Computed values

Task: estimate the an optimally tuned hybrid (PBE-based) result for Ca₂As₂O₇ [P1̄].
Answer: tuned amount of Fock exchange in the short range 30.3 % and ⟨r²⟩ − ⟨r⟩² of the Wannier function used for tuning 0.92 Å²

Q: What does r2SCAN give for ScRu2Sn [Fm-3m]?
A: The net magnetic moment μ is 0.00 μB per atom.

Q: What does r2SCAN give for GaPt₃Sb [P4/nmm]?
A: The net magnetic moment μ is 0.00 μB per atom.

Q: What does r2SCAN give for the (331) facet of GaTlLiKF₆ [F4̄3m]?
A: The specific surface energy is 0.42 J m⁻².

Task: estimate the PBEsol result for the (001) surface of K2Co3Ga13 [Pmma] (no spin).
Answer: specific surface energy 0.37 J m⁻²

Q: What does HSE06 give for InTh3Te2 [Cmcm]?
A: The calculated Eg is 0.00 eV.

Task: estimate the r2SCAN result for Ga₃In₅Zn₄S₁₆ [R3̄m].
Answer: net magnetic moment μ 0.00 μB per atom

Task: estimate the r2SCAN result for Zr₂SiAsSe₂ [P2₁/m].
Answer: B0 100 GPa

Q: What does rev-vdW-DF2 give for PdTa4Te4 [Pbam]?
A: The volume is 26.3 Å^3/atom.

Task: estimate the r2SCAN result for PbAl2O4 [P1].
Answer: B0 63 GPa

Task: estimate the r2SCAN result for Ta4Ir5Al [P2/m].
Answer: net magnetic moment μ 0.00 μB per atom

Q: What does r2SCAN give for Y₂OSe₂ [Pnma]?
A: The calculated Eg is 2.19 eV.

Q: What does r2SCAN give for Ta5Zn [P4/mmm]?
A: The net magnetic moment μ is 0.00 μB per atom.

Task: estimate the r2SCAN+rVV10 result for MgRb₂SiTe₂Se₂ [P2₁2₁2].
Answer: volume 31.2 Å^3/atom

Task: estimate the r2SCANh result for Mg16ReAs7N24 [Pm].
Answer: formation energy from the elements -0.65 eV/atom

Task: estimate the the RPA on formation and cohesion (on r2SCAN's orbitals) result for Tc₂Mo₂Ti₃ [R3̄m].
Answer: atomisation energy per atom within the random phase approximation (RPA) 6.12 eV/atom

Q: What does r2SCAN give for CuNd₃O₆ [C2/m] (remark: 4f moments left out)?
A: The net magnetic moment μ is 0.00 μB per atom.

Task: estimate the r2SCAN with independent particles and r2SCANh's gap, at 589 nm result for PtCa₈Ge₁₅O₄₀ [Cm] (gap: own, wavelength: 589, thickness: 500).
Answer: refractive index at 589 nm (for photon energies below the direct gap) 1.95 and birefringence Δn at 589 nm for a photon energy below the direct gap 0.106

Q: What does r2SCAN+D4 give for the (110) facet of c-BN?
A: The valence band maximum below the vacuum level is 6.92 eV.

Task: estimate the r2SCAN+rVV10 result for HfCuCsS₃ [Cmcm].
Answer: formation energy from the elements -1.51 eV/atom

Task: estimate the r2SCAN+rVV10 result for Ta₅S₂ [I4/mmm].
Answer: net magnetic moment μ 0.00 μB per atom

Task: estimate the r2SCAN result for Ni₅Co₆Te₂ [P4mm].
Answer: calculated Eg 0.00 eV

Task: estimate the r2SCAN+U result for MnV2O6 [C2/c].
Answer: highest magnetic moment on any atom 4.11 μ_B, saturation magnetization 0.46 T and energetic preference for ferromagnetism over the lowest-lying alternative ordering 3 meV per magnetic atom

Task: estimate the r2SCAN+rVV10 result for TaCu₂AgTe₄ [P4̄2m].
Answer: modulus of rigidity 19 GPa and tensile modulus 47 GPa

Task: estimate the DD-r2SCANH with spin-orbit coupling result for ReAlZnO₃N [P4̄m2].
Answer: calculated Eg 3.33 eV

Q: What does HSEsol give for SnHg₄Mg₁₁Te₁₆ [I4̄2m]?
A: The calculated band gap with SOC is 0.83 eV, the ρ is 4.94 g/cm³ and the energy relative to the most stable decomposition products is 41 meV per atom.

Task: estimate the HSE06 result for Na2PtTe3 [C2/m].
Answer: calculated Eg 0.71 eV

Task: estimate the r2SCAN+rVV10 result for AgCs [Pm3̄m].
Answer: ρ 4.88 g/cm³, energy relative to the most stable decomposition products 139 meV per atom, atomisation energy per atom 1.83 eV/atom and DOS at the Fermi level 0.03 per eV per atom

Q: What does r2SCAN give for SnB2O4 [Pbcn]?
A: The Wulff-averaged surface energy is 0.30 J m⁻², the fraction of the Wulff shape covered by the predominant {hkl} family is 30 %, the flatness of the Wulff construction is 1.45, the elongation of the Wulff shape is 1.31, the sphericity Ψ of the equilibrium particle shape is 0.83 and the nanoparticle formation energy (size 5 nm) is -2.163 eV/atom.

Q: What does r2SCAN+U+rVV10 give for CuNaO₂ [C2/m]?
A: The ρ is 4.55 g/cm³ and the energy relative to the most stable decomposition products is 25 meV per atom.

Q: What does r2SCAN give for TaHfBa₂KO₇ [P4/nmm]?
A: The net magnetic moment μ is 0.00 μB per atom.

Task: estimate the r2SCAN result for ZnCu₂GeO₄ [C2/m] (remark: no self-trapped carrier was found).
Answer: EST (electron) 0.00 eV